First-principles data

compound; case; functional; remark; result
surface dissociation step CoCl2* + * → CoCl* + Cl* on Al/Co-terminated CoAl(110); -; rev-vdW-DF2; "this method missed its lab check; it probably has a faster way to split; no saddle was found on the path"; "E_max(proposed path) − E(adsorbed reactant) 0.06 eV; maximum energy along the proposed reaction path, relative to the gas-phase reactant -2.99 eV"
reaction SiI* → I* + Si* on Mo/Si-terminated tetragonal MoSi2(110); -; rev-vdW-DF2; "this method missed its lab check; no saddle, as the path falls straight to the products"; E_max(proposed path) − E(adsorbed reactant) 0.03 eV
reaction Mo((CH3)3CN)2(N(CH3)2)2* → Mo((CH3)3CN)(N(CH3)2)2* + (CH3)3CN* on Mo(321); -; rev-vdW-DF2; "this method missed its lab check; no saddle was found on the path"; "E_max(proposed path) − E(adsorbed reactant) 0.16 eV; maximum energy along the proposed reaction path, relative to the gas-phase reactant -4.45 eV"
elementary step CH3NC(CH2)NCH3* + * → CH3NCNCH3* + CH2* on Si-terminated CoSi2(111); -; optB88-vdW//rev-vdW-DF2; "the same calculation in rev-vdW-DF2 missed its lab check; no saddle, as the path falls straight to the products"; E_max(proposed path) − E(adsorbed reactant) 1.22 eV
Al(CH3CH(CH2)CH3)Cl* → Al(CH3CH(CH2)CH3)* + Cl* on the Al/Ni-terminated NiAl(110) surface; -; r2SCAN+rVV10//rev-vdW-DF2; "the same calculation in rev-vdW-DF2 missed its lab check; no saddle was found on the path"; E_max(proposed path) − E(adsorbed reactant) 0.34 eV
elementary step Si3H8* + * → SiH3SiH2* + SiH3* on Si-terminated NbSi2(10-12); -; RPBE//rev-vdW-DF2; "it probably has a faster way to split; no saddle was found on the path"; "E_max(proposed path) − E(adsorbed reactant) 0.00 eV; maximum energy along the proposed reaction path, relative to the gas-phase reactant -0.15 eV"
reaction Al(CH3CH(CH2)CH3)3* → Al(CH3CH(CH2)CH3)2* + CH3CH(CH2)CH3* on Al-terminated θ-CuAl2(001) precovered with 2.7 CH3CH(CH2)CH3 per nm²; 1.83 nm² cell; r2SCAN+rVV10//rev-vdW-DF2; "the same calculation in rev-vdW-DF2 missed its lab check on clean surfaces' barriers; the layer rearranges into a higher form than its reference, and a lower one may exist; it may split as it lands; the search may have missed a lower arrangement of the layer; no saddle, as the path falls straight to the products"; E_max(proposed path) − E(adsorbed reactant) 0.38 eV
Al(CH3)Cl2* → AlCl2* + CH3* on Ni(111); -; rev-vdW-DF2; "this method missed its lab check; a bond is so stretched that an adsorbate may be little more than its pieces; no saddle, as the path falls straight to the products"; E_max(proposed path) − E(adsorbed reactant) 0.23 eV